Calculations on F on O's site next to Zr on La's site in hexagonal La2O3 in P-3m1 (charge +1, spin 1/2, on the O site with 6 La at a mean 2.73 Å, about C1 symmetry, nucleus: Zr with 5 O at 2.06 to 2.16 Å, part of the defect and with the most spin) with r2SCAN on HSE06 geometries (remark: not checked against measurements) yield a ⁹¹Zr quadrupole coupling constant CQ of -69.1 MHz.
Calculations on the reaction WF6 → WF5* + F* (dissociative adsorption) on pristine GaN(101̄0) surface (0.99 nm² cell) with r2SCAN+rVV10 (remark: the saddle covers only a later part of the step) yield a ZPE contribution to the surface reaction barrier Ea, referenced to the adsorbed reactant of -0.02 eV and a zero-point vibrational contribution to the energy of the activated complex, relative to the separated reactants of 0.01 eV.
With r2SCAN+rVV10, we obtain for an F atom (in F5W; bonded to W) of the adsorbed product of the step O-H* + WF6 → O-WF5* + HF on OH-covered 4H-SiC (0001) face (one OH per topmost silicon atom) (coverage 1.02 per nm²) (remark: an idealized termination; the product may have lower forms) a bonded F–W distance of 1.86 Å and a z − z(top heavy atom of the adsorbate-free surface) of 3.8 Å.
Calculations on H_i close to the Ge(001)–SiO₂ boundary (7.2 Å into the Ge from interface 2, bonded to 2 Ge at charge +1, bonded to 1 Ge at charge -1) with HSE (remark: one site in one model; a metastable level; this method missed its lab check; includes rebonding) yield a mass-weighted displacement ΔQ between charge states 0 and -1 of 9.4 amu^½ Å.
With PBE0-D3(BJ)/SMD//B3LYP-D4, we obtain for the Si–O bond-breaking step in the wet etching of SiO₂ (modeled by the Si(OH)F₂-OSi(OH)₃ cluster) by aqueous HF with HCl (3 further explicit waters, etchant at 1 mol/L, its parts already together, associative path) (remark: this method missed its lab check; the change with temperature is unreliable) a log10 k (Eyring, per bond, k in s⁻¹, 80 °C, 1 M preassociated etchant) of 5.7.
Calculations on (CH₃)₃CN-precovered Mo(321) (3.0 (CH₃)₃CN per nm²) with adsorbed SiH₃ (1.67 nm² cell) with rev-vdW-DF2 (remark: this method missed its lab check on clean surfaces; the layer has a lower arrangement that the search missed; the search may have missed a lower arrangement of the layer) yield an energy of formation from SiH₄(g) and H₂(g) of -2.59 eV.
Calculations on a surface Ti atom (bonded to H and 7 Si, and to Si of the adsorbate; level with the adsorbate-free surface's top heavy atom) beside intact adsorbed SiH2(NHtBu)2 on clean C54-TiSi₂(001) slab (coverage 0.64 per nm²) with RPBE ΔSCF on r2SCAN+rVV10 geometries (remark: its lab check passed, but had no case like this; the thin slab distorts; the surface is metastable, as it has a lower form; its calibration, in a metal, may not carry over; at best metastable, as a reacted form is lower) yield a Ti 2p3/2 binding energy (referenced to the Fermi level, calibrated to one measured line) of 453.84 eV.
With r2SCAN+rVV10, we obtain for tetragonal (P42/nmc) ZrO2 with Ti on 12.5% of the cation sites (clamped to the polar phase's (001) plane at 0% biaxial strain, in its own lowest orientation, one quasi-random Zr28Ti4O64 cell) (remark: this method missed its lab check) a total energy difference with respect to the Pca2_1 ferroelectric film of 8.0 meV per formula unit.
Calculations on a Ge vacancy near the interface of SiO2 on Si0.75Ge0.25(001) strained to Si (2.1 Å into the Si0.75Ge0.25 from interface 1, at a site bonded to 1 Ge + 3 Si) with r²SCAN (remark: one site in one model; the defect moves or rebonds away from this site; includes a wider rearrangement of the stack; its rebonding leaves an atom further out short of a bond; the same calculation in HSE06 missed its lab check) yield a thermodynamic charge-state transition energy (0/-1) from the valence band top of Si₀.₇₅Ge₀.₂₅ of 0.18 eV.
Calculations on a single H adatom on the Pd(100) surface with GGA-PBEsol yield a shortest distance to an Pd atom at the transition state of the lowest-barrier hop of 1.71 Å, a transition-state height above the clean surface's topmost atom, for the lowest-barrier hop of 0.91 Å, a Bader charge at the transition state for the most favourable hop of -0.05 e and a Hirshfeld spin moment (absolute value) of the diffusing adatom at the top of the lowest hopping barrier of 0.00 μB.
With HSE06-D3(BJ)//r2SCAN+rVV10, we obtain for the reaction Ag* + Cl* + PMe3(g) → Ag vacancy + AgCl(PMe3)(g) at a top Ag atom (originally bonded to 4 Cl) on (100) AgCl (1.81 nm² cell) (remark: not checked against measurements; the whole slab distorted, so it may not be the real surface) an overall reaction energy per removed atom of 0.94 eV.
Calculations on Mg at the coherent interface of Ir(111) with Ru(0001) (substituting for Ir 1.1 Å from the interface plane, one solute atom per 0.77 nm², matched at 1:1 surface cells, rotated by 0°, Ru strained by 0.5% and 0.5%) with r²SCAN (remark: not checked against measurements; an idealized interface, with no sites tried inside the Ru) yield a solute segregation energy, referenced to a substitutional site in bulk Ir (negative values favour segregation) of 0.61 eV.
Calculations on MoCl₅/β-Ga₂O₃(010) (clean surface) (coverage 0.73 per nm², intact) with r2SCAN+rVV10 (remark: not checked against measurements; partly dissociated, with a bond stretched by over 18%; the gap nearly closes, so it's sensitive to the cell and method; the surface is metastable, as it has a lower form; at best metastable, as a reacted form is lower in r2SCAN+rVV10; a bond of the surface opens) yield an adsorption energy E_ads (negative = exothermic) of -3.86 eV.
With r2SCAN+rVV10, we obtain for the reaction GaCl3(g) → GaCl2* + Cl* (dissociative adsorption; GaCl2 goes to the Sb atom and Cl to the Ga atom) at two bonded surface atoms (bare Ga and bare Sb) on clean GaSb(110) (1.58 nm² cell) (remark: this method missed its lab check on barriers) an activation barrier relative to the adsorbed state of 0.87 eV, a transition-state energy relative to the separated reactants of -1.22 eV and an energy barrier of the reverse step of 0.47 eV.
With rev-vdW-DF2//r2SCAN+rVV10, we obtain for the etch step (*NH)3SiF + HCl(g) → (*NH)2SiClF + *NH2 (HCl breaking the Si-N back bond; NH in place of three of the site's O neighbours) on α-cristobalite SiO2(101) with 4.9 single silanols per nm² (1.63 nm² cell) (remark: r2SCAN+rVV10 missed its lab check on barriers; a higher saddle may lie on the way; the saddle covers only a later part of the step) a transition-state energy relative to the separated reactants of 0.26 eV.
Calculations on the gas-phase dissociative ionization e⁻ + GaH2(hmds) → GaH(hmds)⁺ + H + 2 e⁻ (hmds: bis(trimethylsilyl)amido) with r2SCAN-D4//ωB97X-D3(BJ) (remark: not checked against measurements) yield a reaction threshold energy from thermochemistry at 0 K of 9.14 eV.
With TASK, we obtain for zinc on the hafnium site near the interface of a-HfO₂ on a-In₃GaZn₂O₈ (1.7 Å into the amorphous HfO2 from interface 2, at a site bonded to 6 O) (remark: one site in one model; involves a charge at which the stack's own anions bond to each other; the same calculation in HSE06 missed its lab check) an effective correlation energy U_eff at charge state 0 of 0.54 eV.
Calculations on Ti diffusing along the Σ7 (321) grain boundary with symmetric tilt about [1̄11] in face-centred cubic Rh with RPBE (remark: the same calculation in r2SCAN missed its lab check) yield a vacancy-mediated migration barrier of substitutional Ti on Rh sites along [1̄11], as an Ti–vacancy pair of 0.84 eV, a vacancy-mediated migration barrier of substitutional Ti on Rh sites along [14̄5], as an Ti–vacancy pair of 0.93 eV, an activation energy for migration of the Ti interstitial or interstitialcy along [1̄11] of 1.23 eV and an activation energy for migration of the Ti interstitial or interstitialcy along [14̄5] of 1.23 eV.
With HSE06 on r2SCAN geometries, we obtain for a Ga atom (bonded to 5 O; 2.99 Å from the defect) at an O vacancy with two H 4.2 and 7.2 Å away (charge +2; as one H on metal and a hydroxyl; the missing O was bonded to 3 Ga; the metals nearest to the vacant site are Ga at 1.9 Å, Ga at 2.2 Å, Ga at 2.3 Å, Ga at 3.0 Å and Ga at 3.0 Å) in a-In-Ga-O (cation ratio In:Ga = 1:5) (remark: such values missed their lab check; a learned potential made the glass) a ⁷¹Ga C_Q of -8.0 MHz.
With PBEsol on HSE06 geometries, we obtain for La on Hf's site next to a vacancy of O in HfZrO4 in Pc (polar orthorhombic phase, Hf and Zr in alternate (001) planes, charge -2, spin 1/2, on the O site with 2 Hf and 1 Zr at a mean 2.11 Å, about C1 symmetry, nucleus: O with 2 Hf at 2.12 to 2.23 Å and 2 Zr at 2.17 to 2.19 Å, 2.19 Å from the atom with the most spin) a ¹⁷O A_iso of -2.65 MHz, an anisotropic ¹⁷O hyperfine coupling constant b (A∥ = a + 2b) of -3.77 MHz, a ¹⁷O quadrupole coupling constant of 0.94 MHz and a net spin within the atom's Voronoi cell of 0.048 electrons.
Calculations on a freestanding 0.46 nm (100) film of AlNb₃ in Pm3̄n (3 atomic layers, both faces Al/Nb-terminated, 300 K, current along the less conductive in-plane <100> axis) with r²SCAN (remark: not checked against measurements; magnetic here, unlike the bulk, perhaps spuriously; functionals differ widely on its moments) yield a ballistic conductance per unit width for a Fermi level shift of -0.2 eV of 3.01 G₀/nm, a ballistic conductance per unit width for a Fermi level shift of -0.1 eV of 3.14 G₀/nm, a ballistic conductance per unit width for a Fermi level shift of +0.1 eV of 3.74 G₀/nm and a ballistic conductance per unit width for a Fermi level shift of +0.2 eV of 3.95 G₀/nm.
Calculations on octafluorocyclobutane adsorbed on hydroxylated monoclinic HfO2(001), with 7.6 bridging OH per nm² (coverage 0.95 per nm², intact) with r2SCAN+rVV10 yield a deformation energy of the substrate of 0.01 eV, an adsorbate deformation energy of 0.01 eV, an interaction energy between the deformed adsorbate and the deformed surface of -0.53 eV and a change in nonlocal dispersion energy on adsorption of -0.34 eV.
Calculations on Pd migration by the vacancy mechanism in MoSi2 in I4/mmm (on Si's site, paired with a vacancy of Si) with RPBE on r2SCAN geometries (remark: the same calculation in r2SCAN missed its lab check; may not be converged with the cell's size; an upper bound) yield an activation energy for diffusion with a frozen-in vacancy concentration of 0.78 eV.
Calculations on the reaction CO2* → CO* + O* on Ir(211) precovered with 9.1 CO per nm² (1.09 nm² cell) with rev-vdW-DF2 (remark: not checked against measurements) yield a reaction energy relative to isolated adsorbed species, without coadsorbate interactions of 0.35 eV.